Computed values

crystal  symmetry  theory  remark  theoretical VBM–CBM gap [eV]  experiment
Rb$_{8}$As$_{2}$Se  Immm, No. 71  HSE06  -  0.8  -
Mn$_{3}$Ca$_{4}$SbO$_{12}$  P-1, No. 2  HSE06  -  0.0  -
CuPO$_{4}$  Pnma, No. 62  HSE06  -  1.4  -
TlPdTb  P-62m, No. 189  r2SCAN  4f levels left out  0.0  -
Bi$_{2}$Sr$_{6}$SbP  P2$_{1}$/c, No. 14  HSE06  -  1.1  -
C$_{24}$H$_{22}$O$_{4}$  P-1, No. 2  HSE06  -  4.0  -
C$_{14}$H$_{14}$O$_{4}$  P-1, No. 2  r2SCAN+rVV10  -  2.3  -
Rh$_{4}$YB$_{4}$  P4$_{2}$/n, No. 86  r2SCAN  -  0.0  Rh4YB4 (CeCo4B4 type, P42/nmc): band gap 0 eV (a metal, no gap)
olivine-type TmNaGeO$_{4}$  -  HSE06  4f levels left out  5.5  -
C$_{15}$H$_{17}$N$_{3}$O$_{4}$S  P2$_{1}$, No. 4  r2SCAN+rVV10  -  2.9  -
Cs$_{2}$SbBr$_{5}$  I4mm, No. 107  HSE06  -  3.3  -
Cu$_{2}$BiSe$_{3}$  Cc, No. 9  r2SCAN+rVV10  -  0.0  -